Simulation summary

r2SCAN+rVV10 predicts that I4/mmm Ca4Bi2O(001) on F-43m BeSe(110) has a work of separation of 0.285 J/m², a shortest distance across of 2.85 Å and an interface dipole of -0.202 eV.
r2SCAN+rVV10 predicts that P4/nmm BiOCl(001) on F-43m GaP(100) has a work of separation of 0.443 J/m², a shortest distance across of 2.88 Å and an interface dipole of -0.231 eV.
r2SCAN+rVV10 predicts that the MgWO4(110)/CuBSe2(110) interface has a work of separation of 0.640 J/m², a shortest distance across of 1.43 Å and an interface dipole of -0.309 eV.
r2SCAN+rVV10 predicts that the VN(100)/NaBr(100) interface (remark: this method failed a lab check: work of separation) has a work of separation of 0.377 J/m².
r2SCAN+rVV10 predicts that the NdRhO3(001)/LaRhO3(001) interface has a work of separation of 3.79 J/m², a shortest distance across of 2.06 Å and an interface dipole of 0.120 eV.
r2SCAN+rVV10 gives Fm-3m NaBr(110) on I-42d CdSnAs2(110), fit 2 a work of separation of 0.559 J/m², a shortest distance across of 2.84 Å and an interface dipole of -0.861 eV.
r2SCAN+rVV10 predicts that the ZnSb(100)/Ge(100) interface has a work of separation of 1.27 J/m², a shortest distance across of 2.61 Å and an interface dipole of 0.0824 eV.
r2SCAN+rVV10 predicts that the CaI2(0001)/InGaZnO4(11-20) interface has a work of separation of 0.305 J/m², a shortest distance across of 3.17 Å and an interface dipole of -0.584 eV.
r2SCAN+rVV10 predicts that the YN(100)/HoN(100) interface has a work of separation of 2.74 J/m², a shortest distance across of 2.44 Å and an interface dipole of -0.0950 eV.
r2SCAN+rVV10 gives Pm-3m CsCl(110) on Pm-3m RbAu(110) a work of separation of 0.570 J/m², a shortest distance across of 3.39 Å and an interface dipole of -0.280 eV.
r2SCAN+rVV10 predicts that the WC(10-10)/In2O3(110) interface (remark: this method failed a lab check: work of separation) has a work of separation of 1.82 J/m².
r2SCAN+rVV10 predicts that the V2AlC(0001)/hexagonal MoTe2(0001) interface (remark: this method failed a lab check: work of separation) has a work of separation of 1.76 J/m².